Calculated properties

Task: estimate the PBEsol result for the (100) surface of CaAuCuGe2 [I-4m2] (4.2 Å film).
Answer: E_vac − E_F 3.71 eV

Q: What does PBEsol+DMFT give for an In dopant on a Sc site (site 1 of 3) in Ti3Sc5N8 [R-3m] (20% In doping)?
A: The maximum PM-phase persistent d-shell moment is 0.095 μ_B and the largest equal-time local magnetic moment of any d shell is 1.375 μ_B.

Task: estimate the MS2 result for a Si dopant on a Ge site in Al3PdZr3Ge2 [P31m] (substituted fraction x = 1/6).
Answer: density of states N(E) averaged over approximately E_F ± 0.4 eV 0.636 states/eV per atom

Task: estimate the vdW-DF-cx result for PtRh2Ru [I-4m2].
Answer: density of states N(E) averaged over approximately E_F ± 0.2 eV 1.218 states/eV per atom and average v_F 4.388 10⁵ m/s

Q: What does rVV10 give for AsSeCl [C2/m]?
A: The conduction-band effective mass is 0.30 mₑ.

Q: What does r2SCAN+D3(BJ) give for the (101) surface of Cu2PS4 [I-42m] (13.8 Å film)?
A: The E_surf is 0.47 J/m^2.

Q: What does HSE06 give for a neutral native Y interstitial in Chevrel-phase Mo6YS8 (30-atom supercell, referenced to the pure elements) (remark: doubtful: it includes the strain energy of another functional's geometry)?
A: The defect formation enthalpy ΔH_f is -1.73 eV.

Q: What does r2SCAN+D3(BJ) give for the (110) surface of BaSr3S4 [P4/mmm] (15.2 Å film)?
A: The calculated direct gap E_g,dir is 2.671 eV.

Task: estimate the SevenNet-0 (machine-learned potential) result for CuCaAs [P-6m2].
Answer: Hill-averaged shear modulus G_H 24.65 GPa, E_VRH 65.80 GPa, stiffness matrix element C11 133.7 GPa, stiffness matrix element C12 75.28 GPa, stiffness matrix element C13 35.17 GPa and stiffness matrix element C33 78.71 GPa

Q: What does PBEsol give for HgFr2F2Cl2(100) [I4/mmm] (d_slab = 9.9 Å)?
A: The valence band maximum below the vacuum level is 5.49 eV.

Q: What does HSE06 give for a neutral Hf vacancy in Rh6NbHf [P4/mmm] (32-atom supercell, referenced to the pure elements) (remark: doubtful: it includes the strain energy of another functional's geometry)?
A: The defect formation enthalpy ΔH_f is 6.41 eV.

Q: What does PET-OMAD-S (machine-learned potential) give for MgSc2Pt2 [P4/mbm]?
A: The volume is 18.6 Å³ per atom.